Formula	System	Theory	Remark	Log10 of the rate constant of crossing the barrier in s⁻¹ (from the adsorbed state, 100 °C)	Log10 of the rate constant of crossing the barrier in s⁻¹ (from the adsorbed state, 200 °C)	Log10 of the rate constant of crossing the barrier in s⁻¹ (from the adsorbed state, 300 °C)	Log10 of the rate constant of crossing the barrier in s⁻¹ (from the adsorbed state, 400 °C)
low-cristobalite SiO2(101) with 4.9 single silanol groups per square nanometre	reaction O-InCl2* + Sb(SiMe3)3 → O-InCl(Sb(SiMe3)2)* + SiMe3Cl (ligand swap with a co-reactant; following O-H* + InCl3 → O-InCl2* + HCl; the grafted In is bonded to one O and one OH of the surface), lateral cell area of 1.63 nm²	transition-state theory on r²SCAN+rVV10	not checked against measurements	-2.7	0.5	2.6	4.1